{"compound": "β-Ga₂O₃", "system": "germanium–nitrogen defect pair (GeGa–NO), charge +1, spin 1/2, on the Ga site with 4 O at a mean 1.84 Å and the O site with 3 Ga at a mean 1.87 Å, about C1 symmetry, nucleus: Ga with 4 O at 1.83 to 1.86 Å, 3.42 Å from the atom with the most spin", "method": "PBEsol on HSE06 geometries", "remark": "the sign means little, as η is near 1", "nuclear quadrupole coupling constant (NQCC) of gallium-69 [MHz]": -16.2}
{"compound": "gallium nitride GaN", "system": "iron–germanium defect pair (FeGa–GeGa), charge +1, spin 5/2, about Cs symmetry, nucleus: Ga with 4 N at 1.94 to 1.95 Å, 3.19 Å from the atom with the most spin, mean of 2 alike", "method": "PBEsol on HSE06 geometries", "nuclear quadrupole coupling constant (NQCC) of gallium-69 [MHz]": -2.83, "Voronoi spin population of the atom [electrons]": 0.015}